Calculated properties

We ran r2SCAN on Zn4Te3S [R3m] and found that its volume is 26.3 Å³/atom.